Computed values

Formula & Symmetry & System & Theory & Remark & Result \\
\hline
gaseous NClBr2⁻ & - & doublet, anion of: dibromochloroamine & ωB97X-D3(BJ) & - & zero point energy (ZPE) 0.117 eV \\
amorphous Si$_3$N$_4$ surface with 4.3 NH$_2$ nm⁻² and 4.3 NH nm⁻² & - & reaction Ru(dmbd)(CO)3 → Ru(dmbd)(CO)2* + CO (Ru(dmbd)(CO)3 = tricarbonyl(2,3-dimethylbutadiene)ruthenium) at a full inhibitor layer of acetic acid (bound by AcOH + NH2* → C2H3O2* + NH3; 4.3 per nm²), less one molecule per cell,, 1.16 nm² cell, gas at 10 Pa & transition-state theory on rev-vdW-DF2//r²SCAN+rVV10 & not checked against measurements; an unconfirmed saddle; its edge-sharing tetrahedra may be unusually reactive; one patch of a glass that a learned potential made; the slab has a lower form; with estimated vibrations & Arrhenius activation energy of the surface reaction starting from the adsorbed state at 250 °C 2.06 eV; log10 k$_{fwd}$ (k$_{fwd}$ in s⁻¹, adsorbed reactant) at 250 °C -5.7; log10(k$_{rev}$/s⁻¹) at 250 °C 6.2; lg of the reactive collision probability at the surface at 250 °C -18.7 \\
CF$_2$ adsorbed on GaN(0001) with NH$_2$ on 3/4 of the top Ga atoms and NH$_3$ on the remaining 1/4 & - & coverage 0.95 per nm², intact & r²SCAN+rVV10 & the slab has an unscreened polarization field; at best metastable, as a reacted form is lower in r2SCAN+rVV10 & Bader net charge on the adsorbed molecule or its fragments -0.36 e; VL shift upon adsorption 0.95 eV \\
(benzene)(1,3-cyclohexadiene)ruthenium adsorbed on amorphous HfO2 with 6.7 OH per nm² & - & coverage 0.84 per nm², intact & r²SCAN+rVV10 & one small patch, and a learned potential made the glass & min. nonbonded d(H···Hf), H in adsorbate, Hf in surface 2.83 angstrom; largest change in ruthenium-carbon bond length on adsorption 0.057 angstrom; largest C-C bond length change upon adsorption -0.013 angstrom \\
gaseous Zr(NEt2)4 & - & name: tetrakis(diethylamido)zirconium & binary-encounter-Bethe (BEB) theory on Hartree-Fock orbitals with an ωB97M-V threshold & not checked against measurements; Hartree-Fock's electronic state may differ from DFT's & Maxwellian-averaged ionization rate coefficient at an electron temperature of 2 eV 1.6e-15 m³/s; Maxwellian-averaged ionization rate coefficient at an electron temperature of 3 eV 1.1e-14 m³/s; Maxwellian-averaged ionization rate coefficient at an electron temperature of 5 eV 6.9e-14 m³/s; Maxwellian-averaged ionization rate coefficient at an electron temperature of 10 eV 3.7e-13 m³/s \\
AlN (aluminum nitride) & No. 186 & wurtzite structure, under a constant hydrostatic pressure of 4 GPa, in tension along [0001], other stresses relaxed, stress and strain counted from the hydrostatic state & r²SCAN & - & enthalpy change ΔH at a tensile strain of 1% 1.1 meV atom⁻¹; enthalpy change ΔH at a tensile strain of 2.5% 7.2 meV atom⁻¹; enthalpy change ΔH at a tensile strain of 5% 29.0 meV atom⁻¹; enthalpy change ΔH at a tensile strain of 7.5% 65.4 meV atom⁻¹; enthalpy change ΔH at a tensile strain of 10% 115.1 meV atom⁻¹; enthalpy change ΔH at a tensile strain of 12.5% 176.1 meV atom⁻¹ \\
homogeneous gas reaction in which Co(CH$_2$CHCH$_2$)(CO)$_2$ oxidatively adds Si$_2$H$_6$ to afford Co(CH$_2$CHCH$_2$)(SiH$_3$)$_2$(CO)$_2$ & - & - & ωB97M-V//ωB97X-D3(BJ) & this method missed its lab check on transition metals' reaction enthalpies; the bond is only partly broken in the product & enthalpy of reaction at 298 K -67.6 kJ mol⁻¹; Gibbs free energy of the products relative to the reactants at 100 °C and 1 bar 1.5 kJ mol⁻¹; Gibbs free energy of the products relative to the reactants at 200 °C and 1 bar 20.0 kJ mol⁻¹; Gibbs free energy of the products relative to the reactants at 300 °C and 1 bar 38.3 kJ mol⁻¹; Gibbs free energy of the products relative to the reactants at 400 °C and 1 bar 56.5 kJ mol⁻¹ \\
ZrCo$_3$B$_2$ & No. 166 & r2SCAN structure & LAK + Boltzmann transport with a constant mean free path & the same calculation in r2SCAN missed its lab check; so anisotropic that a polycrystal's value can lie far from the mean & ordinary low-field Hall coefficient R$_H$ for B ∥ a at 295 K (negative for electrons) 3.81 ×10⁻¹⁰ m³/C; ordinary part of the weak-field Hall coefficient at 295 K for H//c (R$_H$ < 0 if electron-like) -3.38 ×10⁻¹⁰ m³/C; ordinary R$_H$ at 295 K (low-field limit, directional average, negative if electron-like) 1.42 ×10⁻¹⁰ m³/C \\
gas-phase ion-pair formation e⁻ + Ir(CO)(CNMe) → Ir(CNMe)⁻ + CO⁺ + e⁻ & - & CNMe: methyl isocyanide & r²SCAN-D4//ωB97X-D3(BJ) & not checked against measurements; includes a large, rough spin-orbit shift & thermochemical reaction threshold ΔE(0 K) 15.40 eV \\
CrCl + Cl⁻ channel of DEA to gaseous CrCl$_2$ & - & - & CCSD(T)//ωB97X-D3(BJ) & not checked against measurements & thermochemical reaction threshold ΔE(0 K) 0.40 eV \\
fluorine transfer from adsorbed SiCl$_2$F to the Si-terminated (10$\bar{1}$1) surface of hexagonal MoSi$_2$ to form adsorbed SiCl$_2$ & - & - & rev-vdW-DF2 & - & breaking F-Si bond distance at the TS 1.99 angstrom; modulus of the imaginary harmonic frequency of the transition structure on a rigid slab 78 cm^-1; net adsorbate charge at the transition state from Bader analysis -0.69 e; ZPE correction to E$_a$,fwd -0.02 eV \\
gas-phase dissociative ionization e⁻ + AsH2Et → AsH2⁺ + C2H5 + 2 e⁻ & - & - & PBE0-D3(BJ)//ωB97X-D3(BJ) & not checked against measurements & thermochemical reaction threshold ΔE(0 K) 12.00 eV \\
MeOH adsorbed on bare Al(111) & - & coverage 0.91 per nm², intact & RPBE & - & shortest O-Al bond length between adsorbate and surface 2.20 angstrom \\
splitting of adsorbed C2 into 2 adsorbed carbon atoms on the (111) surface of nickel & - & - & r²SCAN+rVV10//rev-vdW-DF2 & the same calculation in rev-vdW-DF2 missed its lab check & activation energy from the adsorbed reactant 1.79 eV \\
La-doped wurtzite AlN with La on 16.7% of cation sites & - & (0001) film at +2% biaxial strain, one quasi-random Al40La8N48 cell & r²SCAN+rVV10 & this method missed its lab check & thickness-extensional coupling factor squared, k_t² 6.3 % \\
elementary step CH$_3$C(CH)CH$_2$* + * → CH$_3$C(CH)CH* + H* on W(110) & - & - & rev-vdW-DF2 & not checked against measurements & ΔE$_{rxn}$ (species adsorbed separately) -0.54 eV \\
fragmentation of gas-phase Rh(SiH$_3$)(CO)$_3$⁺ to CO⁺ and neutral Rh(SiH$_3$)(CO)$_2$ & - & - & ωB97M-V//ωB97X-D3(BJ) & not checked against measurements & D(0 K) 7.40 eV \\
the reaction CH3CH(CH2)CH3* → CH3C(CH2)CH3* + H* on Al/Rh-terminated RhAl(110) & - & - & RPBE//rev-vdW-DF2 & not checked against measurements & ΔE$_{rxn}$ (species adsorbed separately) -0.17 eV \\
amorphous In-Ga-Zn oxide (In:Ga:Zn = 1:4:1) & - & O atom (neighbours Ga at 1.84 Å (which has 5 O), Zn at 1.99 Å (4 O), In at 2.20 Å (6 O), In at 2.52 Å (6 O); 3.57 Å from the defect) at interstitial H (charge -1; as H on metal; nearest metals Ga at 1.6 Å, Ga at 2.2 Å, Ga at 3.2 Å, Ga at 3.3 Å and In at 3.4 Å) & LAK on r²SCAN geometries & such values missed their lab check; a learned potential made the glass; usually not the lowest form at this charge; includes a lasting rearrangement of the glass & NQCC C_Q for ¹⁷O -3.48 MHz; η$_Q$ 0.18 \\
ZrN & Fm-3m & Si on Zr's site, rich limits set by the pure elements or spontaneous vacancies, ignoring other compounds & optB86b-vdW on r²SCAN geometries & not checked against measurements & solution energy of Si under Zr-rich conditions, relative to bulk Si 4.42 eV; solution energy of Si under N-rich conditions, relative to bulk Si 1.60 eV \\
gaseous NbO2(OH) & - & name: hydroxodioxoniobium & binary-encounter-Bethe (BEB) theory on Hartree-Fock orbitals with an ωB97M-V threshold & not checked against measurements; Hartree-Fock's electronic state may differ from DFT's & total electron-impact ionization cross section at 100 eV 8.50 Å²; total electron-impact ionization cross section at 200 eV 7.33 Å²; total electron-impact ionization cross section at 500 eV 4.61 Å²; total electron-impact ionization cross section at 1000 eV 2.87 Å² \\
the reaction 3 Rh(CH2CHCH2)3(g) + 4 SiH3CH3(g) → Rh3Si4(s) + 31/3 CH3CHCH2(g) + 7/2 H2(g) & - & - & CCSD(T) with measured sublimation enthalpies and rev-vdW-DF2's formation energy of the solid & - & reaction enthalpy ΔH at T = 298 K -9.24 eV \\
rock-salt AlN doped with 41.7 at.% Sc (cation basis) & - & stress-free, one quasi-random Al28Sc20N48 cell & r²SCAN & the same calculation in r2SCAN+rVV10 missed its lab check & total energy difference with respect to the wurtzite phase 86.4 meV per formula unit \\
monoclinic zirconia & - & defect pair of an oxygen interstitial and an oxygen interstitial (O$_\text{i}$–O$_\text{i}$), charge +1, spin 1/2, about C1 symmetry, nucleus: Zr with 8 O at 2.10 to 2.28 Å, 2.22 Å from the atom with the most spin & PBEsol on HSE06 geometries & the isotropic part is numerically unsure by about 3 MHz; the isotropic part lacks core polarization & ⁹¹Zr Fermi contact term A$_{iso}$ 6.28 MHz \\